Simulation summary

L12 Fe₃Ge, Mo_Ge, 1 in 8; BEEF-vdW (remark: doubtful); density of states within about 0.4 eV of the Fermi level 0.872 states/eV per atom; spin polarisation near the Fermi level -41.86 %; net spin moment of the cell 49.35 μB; largest spin moment on one atom 2.232 μB